Q: What does DFT (LDA) give for Ca$_{2}$Sn$_{2}$GeP (space group P4mm)?
A: The mean density of states in a window of roughly ±0.2 eV centred on E$_{F}$ is 0.424 states/eV per atom.